4H-carborundum, oxygen–nitrogen complex (O_i–N_i), 4H polytype, charge -1, Cs symmetry, local vibrational mode: the 2nd highest of 5; PBEsol at r²SCAN's lattice; harmonic wavenumber: 1053 cm-1
hydroxylated monoclinic HfO2(-111) with terminal and bridging OH densities of 2.3 and 2.3 nm⁻² respectively, gain peak (mostly the O-H stretch of weakly hydrogen-bonded OH bonded to Hf; the higher in wavenumber of 2 such) in the infrared difference spectrum (after less before, reacting groups only, field normal to the surface, 20 cm-1 line width) of the step O-H* + HfI4 → O-HfI3* + HI, cell area 1.3 nm²; r²SCAN+rVV10 (remark: such values missed their lab check in r2SCAN+rVV10; the product may have lower forms); harmonic wavenumber: 3756 cm-1
β-trisilicon tetranitride (P6_3/m), oxygen–oxygen complex (O_i–O_i), charge -1, C1 symmetry, local vibrational mode: the only one, mainly a stretch of N-N; RPBE at r²SCAN's lattice; harmonic wavenumber: 1224 cm-1
a-SiO2 surface at a coverage of 4.1 OH/nm², band of the O-H stretch of OH bonded to Hf and Si (one mode per cell) at the reacting site before the step O-H* + (O)2HfCl2* → (O)3HfCl* + HCl (earlier: HfCl4 binds at O-H and loses Cl as HCl, then the grafted group loses Cl as HCl to another O-H), cell area 1.5 nm²; rev-vdW-DF2 (remark: such values missed their lab check in r2SCAN+rVV10; one small patch, and a learned potential made the glass); harmonic wavenumber: 3505 cm-1
2H-molybdenum(IV) sulfide (P6_3/mmc), hydrogen–chlorine complex (H_i–Cl_S), 2H polytype, at the measured lattice, charge 0, Cs symmetry, local vibrational mode: the 3rd highest of 5, a bend or wag of H across its bonds to Mo and Cl; PBEsol; harmonic wavenumber: 595 cm-1
gaseous PHCl⁺, singlet, cation of: chlorohydridophosphorus; ωB97X-D3(BJ); harmonic wavenumber (mode 1 of 3 in ascending order): 691 cm-1; harmonic wavenumber (mode 2 of 3 in ascending order): 958 cm-1; harmonic wavenumber (mode 3 of 3 in ascending order): 2416 cm-1
diamond cubic elemental silicon, nitrogen–carbon complex (N_i–C_Si), charge -1, Cs symmetry, local vibrational mode: the highest of 5, an asymmetric Si-N-Si stretch; r2SCAN; harmonic wavenumber: 1263 cm-1; harmonic wavenumber (64-site cell, one k-point): 1279 cm-1; harmonic wavenumber (¹⁵N in place of ¹⁴N at the defect's N): 1228 cm-1
hydroxylated (0001) surface of α-Al2O3 at a bridging OH coverage of 15.3 nm⁻², band of the antisymmetric deformation of CH3 bonded to C (mixed with the antisymmetric deformation of CH3 bonded to O; 4 modes per cell) at the reacting site after the step O-H* + Hf(MeCp)2Me(OMe) → O-Hf(MeCp)2(OMe)* + CH4, cell area 1.4 nm²; r²SCAN+rVV10 (remark: such values missed their lab check in r2SCAN+rVV10; the product may have lower forms); harmonic wavenumber (intensity-weighted mean): 1479 cm-1; harmonic wavenumber with D in place of H: 1061 cm-1
Ge(100)-(2×1), with one SH and one H on each dimer, and every SH on the same side of the row, band of the Ge-S stretch of SH bonded to Ge (mixed with the motion of the slab's own bonds; 4 modes per cell), 1.3 nm² cell; r²SCAN+rVV10; harmonic wavenumber (intensity-weighted mean): 382 cm-1; harmonic wavenumber with D in place of H: 373 cm-1
monoclinic ZrO2 (P21/c), C on O's site next to Mg on Zr's site, charge +4, at a 3-fold site of O, C1 symmetry, local vibrational mode: the highest of 3; HSE06 at r²SCAN's lattice (remark: its lab check passed, but had no case like this); harmonic wavenumber: 1665 cm-1
pristine Ru(0001) slab, band of the in-plane vibration of H bonded to three Ru (the higher in wavenumber of 2 such; one mode per cell) at the reacting site before the step Me* + H* → CH4 (earlier: CH4 dissociates at a bond to H), cell area 1.0 nm²; r²SCAN+rVV10 (remark: such values missed their lab check in r2SCAN+rVV10); harmonic wavenumber: 902 cm-1; harmonic wavenumber with D in place of H: 638 cm-1
wurtzite zinc monoxide (P6_3mc), hydrogen–magnesium complex (H_i–Mg_Zn), charge +1, Cs symmetry, local vibrational mode: the highest of 7 found about its light atoms, mainly a stretch of O-H; HSE06 at r²SCAN's lattice; harmonic wavenumber: 3825 cm-1